Calculated properties

LuOsGe (P-62m, no. 189)
functional: r2SCAN meta-GGA
largest atomic moment: 0.35 μB
magnetisation: 0.03 T
size of the spin polarisation at Fermi level: 13 %
lead of parallel spins over the best other order: 1 meV per magnetic atom

MnICl (Pmm2)
functional: r²SCAN+U
largest atomic moment: 4.35 μB
magnetisation: 0.00 T
lead of parallel spins over the best other order: -34 meV per magnetic atom

In₄VF₇ (Cm, no. 8)
functional: r²SCAN+U
remark: the magnetic order is undecided
largest atomic moment: 1.49 μB
magnetisation: 0.10 T
lead of parallel spins over the best other order: 0.0 meV per magnetic atom

GdTiTeI₅ (P1, no. 1)
functional: r2SCAN meta-GGA
largest atomic moment: 7.00 μB
magnetisation: 0.25 T
lead of parallel spins over the best other order: 0.0 meV per magnetic atom

NaCrO₂(SO₄) (Ama2, no. 40)
functional: r²SCAN+U
largest atomic moment: 0.76 μB
magnetisation: 0.00 T
lead of parallel spins over the best other order: -14 meV per magnetic atom

GdMgPd (P-62m, no. 189)
functional: GGA-PBE
largest atomic moment: 7.02 μB
magnetisation: 0.00 T
size of the spin polarisation at Fermi level: 0.0 %
lead of parallel spins over the best other order: -7 meV per magnetic atom

Ag(IO₃)₂ (P2₁, no. 4)
functional: r²SCAN+rVV10
largest atomic moment: 0.47 μB
magnetisation: 0.00 T
lead of parallel spins over the best other order: -2.1 meV per magnetic atom

CaCu₃Al₄O₁₂ (Im-3, no. 204)
functional: r2SCAN meta-GGA
largest atomic moment: 0.08 μB
magnetisation: 0.06 T
size of the spin polarisation at Fermi level: 83 %
lead of parallel spins over the best other order: 5 meV per magnetic atom